MACE-MPA-0 (machine-learned potential) run on hexagonal germanium monosulfide (P6₃mc) (remark: doubtful: it includes the strain energy of another functional's geometry) finished: formation energy from the elements = -0.1 eV/atom; vs experimental value: GeS (orthorhombic, Pnma): formation enthalpy = -69 kJ/mol